crystal & case & theory & remark & ¹⁷O quadrupole coupling C_Q (eQV_zz/h) [MHz] \\
\hline
amorphous InGaZnO4 quenched at 270 K/ps & O atom (bonded to 3 In and 1 Ga; 2.65 Å from the defect) at an O vacancy (charge 0; the missing O was bonded to 2 In and 1 Ga; nearest metals Ga at 1.6 Å, In at 1.7 Å, In at 2.5 Å, In at 3.5 Å and In at 3.5 Å) & LAK on r2SCAN geometries & such values missed their lab check; a learned potential made the glass & 2.75 \\